Simulation summary

K2SrTa2O7 (space group I4/mmm) (at 3 GPa) was studied in DFT-PBEsol, where its static permittivity equals 40.2.